With r2SCAN, we obtain for K2Ag2ThS4 in C2/m a lowest optical-branch frequency at the BZ center (negative for an imaginary mode) of 56.99 cm⁻¹, a ⟨ε∞⟩ of 4.957 and a n∞ (orientational average) of 2.226.
Calculations on orthorhombic Co4Ni in Immm, orthorhombic (+2.4% equibiaxial strain in (100), other strain components zero) with MEAM (force field) yield a lowest optical-branch frequency at the BZ center (negative for an imaginary mode) of 120.7 cm⁻¹.
With r2SCAN+D4, we obtain for trigonal RbAg3Te2 in P-3m1, trigonal (+1.6% equibiaxial strain in (0001), other strain components zero) a lowest optical-branch frequency at the BZ center (negative for an imaginary mode) of 37.11 cm⁻¹, a ⟨ε∞⟩ of 5.119, a n∞ (orientational average) of 2.263 and an optical birefringence (extraordinary minus ordinary) of -0.132.
Calculations on zinc blende cadmium selenide in F-43m, cubic ((110) biaxial strain, ε = +2%) with PBEsol yield a lowest optical-branch frequency at the BZ center (negative for an imaginary mode) of 159.9 cm⁻¹, an orientation-averaged phonon thermal conductivity at room temperature of 9.094 W/m·K and a lattice thermal conductivity (κxx + κyy + κzz)/3 at room temperature with one isotope per element of 9.388 W/m·K. Experiment gives unstrained CdSe (wurtzite, P63mc) a thermal conductivity of 9 W/(m K) (300 K).
Calculations on R-Nb2O5 in C2/m (-3% uniaxial strain along [001]) with BLYP (remark: doubtful) yield a lowest optical-branch frequency at the BZ center (negative for an imaginary mode) of 83.34 cm⁻¹.
Calculations on Cd5HgSe4Te2 in P3m1 (+4.5% uniaxial strain along [11-20], other dimensions held) with Stillinger-Weber (force field) yield a lowest optical-branch frequency at the BZ center (negative for an imaginary mode) of 26.50 cm⁻¹.
With PBEsol, we obtain for orthorhombic MgCd4SeTe4 in Imm2, orthorhombic a lowest optical-branch frequency at the BZ center (negative for an imaginary mode) of 28.24 cm⁻¹.
Calculations on PdAu2Sn4 in R-3m with r2SCAN yield a lowest optical-branch frequency at the BZ center (negative for an imaginary mode) of 19.79 cm⁻¹.
With SevenNet-l3i5 (machine-learned potential), we obtain for antiperovskite La3InO in Pm-3m, cubic (uniaxial strain ∥ [110]: +0.75%) a lowest optical-branch frequency at the BZ center (negative for an imaginary mode) of 28.56 cm⁻¹.
Calculations on monoclinic TaIr5 in C2/m, monoclinic with PBEsol yield a lowest optical-branch frequency at the BZ center (negative for an imaginary mode) of 116.5 cm⁻¹.
With PET-MAD-S 1.6 (machine-learned potential), we obtain for tetragonal Mg2HgZnTe4 in P-4m2, tetragonal a lowest optical-branch frequency at the BZ center (negative for an imaginary mode) of 29.02 cm⁻¹, an orientation-averaged phonon thermal conductivity at room temperature of 2.615 W/m·K, a κph(300 K) perpendicular to the c axis of 3.173 W/m·K, a c-axis lattice thermal conductivity at room temperature of 1.499 W/m·K and a lattice thermal conductivity (κxx + κyy + κzz)/3 at room temperature with one isotope per element of 2.685 W/m·K.
Calculations on monoclinic Cu2CdSiSeTe3 in Cm, monoclinic with PET-MAD-S 1.6 (machine-learned potential) yield a lowest optical-branch frequency at the BZ center (negative for an imaginary mode) of 45.99 cm⁻¹.
Calculations on tetragonal Ba2Mg2P2O in I4/mmm, tetragonal with PBEsol yield a lowest optical-branch frequency at the BZ center (negative for an imaginary mode) of 74.60 cm⁻¹.
With r2SCAN, we obtain for orthorhombic Sn3GeO8 in Pmmm, orthorhombic a lowest optical-branch frequency at the BZ center (negative for an imaginary mode) of 89.93 cm⁻¹.
With GFN1-xTB (tight binding), we obtain for tetragonal Pb6CdSe7 in I4/mmm, tetragonal a lowest optical-branch frequency at the BZ center (negative for an imaginary mode) of 14.78 cm⁻¹.
Calculations on PN2F5 in P1 (at 1.5 GPa) with rVV10 yield a lowest optical-branch frequency at the BZ center (negative for an imaginary mode) of 36.84 cm⁻¹.
Calculations on tetragonal Cd2Hg2ZnS5 in I-4m2, tetragonal ((001) biaxial strain, ε = -1.5%) with PET-OMat-S (machine-learned potential) yield a lowest optical-branch frequency at the BZ center (negative for an imaginary mode) of 26.85 cm⁻¹.
With r2SCAN, we obtain for tetragonal NaAg4Cl5 in I4/mmm, tetragonal (uniaxial strain ∥ [001]: -0.75%) a lowest optical-branch frequency at the BZ center (negative for an imaginary mode) of 23.19 cm⁻¹.
With PBEsol, we obtain for NaAlS2 in I-42d (on the lattice of AgAlS2) a lowest optical-branch frequency at the BZ center (negative for an imaginary mode) of 36.05 cm⁻¹, a ⟨ε∞⟩ of 4.088, a n∞ (orientational average) of 2.022 and an optical birefringence (extraordinary minus ordinary) of 0.076.
With r2SCAN, we obtain for tetragonal bismuth oxyselenide in I4/mmm, tetragonal a lowest optical-branch frequency at the BZ center (negative for an imaginary mode) of 15.95 cm⁻¹.
With PBEsol, we obtain for rock salt indium monoselenide (+3% axial strain along [001] at fixed cross-section) a lowest optical-branch frequency at the BZ center (negative for an imaginary mode) of 58.12 cm⁻¹.
Calculations on MgCoGe in P4/nmm (+0.75% biaxial strain in the (001) plane) with PBEsol yield a lowest optical-branch frequency at the BZ center (negative for an imaginary mode) of 141.1 cm⁻¹.
Calculations on Fr6H2BrCl3 in Cm (-3% biaxial strain in the (100) plane) with r2SCAN yield a lowest optical-branch frequency at the BZ center (negative for an imaginary mode) of 19.87 cm⁻¹, a ⟨ε∞⟩ of 2.668 and a n∞ (orientational average) of 1.633.
With rVV10, we obtain for trigonal TiPt2S3Se3 in P3m1, trigonal a lowest optical-branch frequency at the BZ center (negative for an imaginary mode) of 22.86 cm⁻¹.
Calculations on cubic SrCaSc4O8 in F-43m, cubic with HSE06 yield a lowest optical-branch frequency at the BZ center (negative for an imaginary mode) of 158.6 cm⁻¹.
With GFN1-xTB (tight binding), we obtain for SnSi3Ge6 in Cm (+1.12% shear strain between [010] and [100]) a lowest optical-branch frequency at the BZ center (negative for an imaginary mode) of 38.29 cm⁻¹.
With PET-OMat-S (machine-learned potential), we obtain for rhombohedral Ba4SrTe5 in R-3m, rhombohedral a lowest optical-branch frequency at the BZ center (negative for an imaginary mode) of 33.58 cm⁻¹, an orientation-averaged phonon thermal conductivity at room temperature of 3.957 W/m·K, a κph(300 K) perpendicular to the c axis of 3.965 W/m·K, a c-axis lattice thermal conductivity at room temperature of 3.940 W/m·K and a lattice thermal conductivity (κxx + κyy + κzz)/3 at room temperature with one isotope per element of 4.033 W/m·K.
With r2SCAN, we obtain for SnGe2N4 in Imma (+1.5% biaxial strain in the (010) plane) a lowest optical-branch frequency at the BZ center (negative for an imaginary mode) of 105.0 cm⁻¹, an orientation-averaged phonon thermal conductivity at room temperature of 21.29 W/m·K and a lattice thermal conductivity (κxx + κyy + κzz)/3 at room temperature with one isotope per element of 22.07 W/m·K.
With r2SCAN, we obtain for monoclinic ZrSi2O6 in Cm, monoclinic (constrained to the ZrTi2O6 lattice) a lowest optical-branch frequency at the BZ center (negative for an imaginary mode) of -113.7 cm⁻¹, a ⟨ε∞⟩ of 4.023 and a n∞ (orientational average) of 2.006.
With PBEsol, we obtain for trigonal In2AlN2Sb in P3m1, trigonal a lowest optical-branch frequency at the BZ center (negative for an imaginary mode) of 25.17 cm⁻¹.
Calculations on tetragonal HgCu4 in I4/m, tetragonal (uniaxial strain ∥ [110]: +1%) with PBEsol yield a lowest optical-branch frequency at the BZ center (negative for an imaginary mode) of 106.5 cm⁻¹.
Calculations on CaC2-type barium peroxide (uniaxial strain ∥ [001]: +0.75%) with r2SCAN yield a lowest optical-branch frequency at the BZ center (negative for an imaginary mode) of 166.2 cm⁻¹, a ⟨ε∞⟩ of 3.344, a n∞ (orientational average) of 1.829 and an optical birefringence (extraordinary minus ordinary) of 0.057. As measured, unstrained BaO2 (I4/mmm) has a refractive index of 1.85 (at 589 nm, greatest principal value).